Calculated properties

Calculations on In3AlGa2P2As4 [C222, #21] with MACE-MPA-0 (machine-learned potential) yield a bulk elastic modulus of 63 GPa.
With MACE-MPA-0+D3(BJ) (machine-learned potential), we obtain for HfSnSi2O8 [Immm, #71] a bulk elastic modulus of 236 GPa.
With PET-OMat-S+D3(BJ) (machine-learned potential), we obtain for Bi2Sb2Se3Te3 [Pm, #6] a bulk elastic modulus of 34 GPa.
With PBE, we obtain for Y4MgZnSe8 [F-43m, #216] a bulk elastic modulus of 53 GPa.
Calculations on MgZnO2 [P-4m2, #115] with PET-MAD-S 1.6 (machine-learned potential) yield a bulk elastic modulus of 134 GPa.
Calculations on Sn2Ge3Si7 [Cm, #8] with SevenNet-l3i5 (machine-learned potential) yield a bulk elastic modulus of 64 GPa.
With r2SCAN, we obtain for BaSr [Pm-3m, #221] a bulk elastic modulus of 10 GPa.
With PET-MAD-S 1.6 (machine-learned potential), we obtain for InGaN2 [P-4m2, #115] a bulk elastic modulus of 160 GPa.
With r²SCAN+D3(BJ), we obtain for Ga4TeSe2S [Cm, #8] a bulk elastic modulus of 30 GPa.
Calculations on In2GaAl2As5 [Cm, #8] with PBEsol yield a bulk elastic modulus of 64 GPa.
With PET-OMat-S (machine-learned potential), we obtain for Hf2ZrNi3Al3 [Amm2, #38] a bulk elastic modulus of 136 GPa.
With PBEsol, we obtain for LiFeN [P6_3mc, #186] a bulk elastic modulus of 108 GPa.
With PBEsol, we obtain for yttrium tantalate [P2_1, #4] a bulk elastic modulus of 166 GPa.
With PET-OMat-S (machine-learned potential), we obtain for YSc2Al2N5 [C2/m, #12] a bulk elastic modulus of 188 GPa.
With PET-OMat-S (machine-learned potential), we obtain for RuRh2Co2 [I4/mmm] a bulk elastic modulus of 196 GPa.
With Stillinger-Weber (force field), we obtain for HgZnSSe [R3m, #160] a bulk elastic modulus of 71 GPa.